First-principles data

According to r²SCAN on r²SCAN+rVV10 geometries, a surface O atom (bonded to 3 Hf, and to Sn of the adsorbate; 1.3 Å below the adsorbate-free surface's top heavy atom) beside the adsorbed product of the step O-H* + Sn(NMe2)4 → O-Sn(NMe2)3* + HNMe2 on hydroxylated monoclinic HfO2(-111), with 2.3 terminal OH and 2.3 bridging OH per nm² (coverage 0.76 per nm²) (remark: the product may have lower forms) has a ground-state q_Bader(O) of -1.36 e and a Q_Bader of O (final state, incl. core-hole charge) of -0.84 e.

At the r²SCAN on r²SCAN+rVV10 geometries level, a surface O atom (bonded to 2 H and Al; donating an H bond to F, donating an H bond to O; 0.1 Å above the adsorbate-free surface's top heavy atom) beside reacted HF (split into F (on Al) and H (on O)) on hydroxylated α-Al2O3(1-102) (4.1 terminal OH/nm², 4.1 bridging OH/nm²) (surface coverage 0.82 nm⁻²) (remark: other products may be lower) shows a ground-state q_Bader(O) of -1.48 e and a Q_Bader of O (final state, incl. core-hole charge) of -0.95 e.